Calculated properties

Q: What does harmonic transition-state theory on r2SCAN+rVV10//rev-vdW-DF2 give for the elementary step N₂O* + * → N₂* + O* on Ru(0001) (remark: the same calculation in rev-vdW-DF2 missed its lab check on barriers)?
A: The log10 k_fwd (s⁻¹) at 200 °C is 12.3, the log10 k_fwd (s⁻¹) at 300 °C is 12.3, the log10 k_fwd (s⁻¹) at 400 °C is 12.4, the common logarithm of the rate constant of the back reaction in s⁻¹ per site, at 300 °C and unit coverages is -14.6 and the log10 γ at 300 °C, γ = reaction probability per gas-surface collision is 0.0.

Task: estimate the harmonic transition-state theory on optB88-vdW//rev-vdW-DF2 result for N₂H₄* → NH₂NH* + H* on Mo(110) precovered with 3.6 Br/nm² (in-plane cell area 1.12 nm²) (remark: the same calculation in rev-vdW-DF2 missed its lab check on clean surfaces' barriers).
Answer: log10 k_fwd (s⁻¹) at 200 °C 8.0, log10 k_fwd (s⁻¹) at 300 °C 8.9, log10 k_fwd (s⁻¹) at 400 °C 9.6 and common logarithm of the rate constant of the back reaction in s⁻¹ per site, at 300 °C and unit coverages -0.5

Q: What does harmonic transition-state theory on RPBE//rev-vdW-DF2 give for the surface reaction RhH(CO)₄(ads) + O(ads) → RhH(CO)₃(ads) + CO₂(ads) on Rh(111) (remark: a bond is so stretched that an adsorbate may be little more than its pieces; the barrier may be far too high, as the path may not begin at the reactant's lowest pose; only an estimate, as no saddle converged)?
A: The common logarithm of the rate constant of the forward reaction in s⁻¹ per site, at 200 °C and unit coverages is -1.0, the common logarithm of the rate constant of the forward reaction in s⁻¹ per site, at 300 °C and unit coverages is 1.5 and the common logarithm of the rate constant of the forward reaction in s⁻¹ per site, at 400 °C and unit coverages is 3.2.

Q: What does harmonic transition-state theory on RPBE//rev-vdW-DF2 give for CH₃N(CH)CH₃(ads) → CH₃N(C)CH₃(ads) + H(ads) on NiAl(110) with mixed Al/Ni termination?
A: The log10 k_fwd (s⁻¹) at 200 °C is 9.5, the log10 k_fwd (s⁻¹) at 300 °C is 10.4, the log10 k_fwd (s⁻¹) at 400 °C is 11.1 and the common logarithm of the rate constant of the back reaction in s⁻¹ per site, at 300 °C and unit coverages is 5.7.